{"formula": "tetragonal AlN4Sc2Y", "sg": "I4/mmm, #139", "xc": "PET-OMAD-S (machine-learned potential)", "c44 [GPa]": 131.3, "VRH Poisson's ratio": 0.220, "polycrystalline longitudinal sound velocity [km/s]": 8.863, "transverse sound velocity vt of the polycrystalline aggregate [km/s]": 5.308, "Debye temperature derived from elastic moduli [K]": 776.9}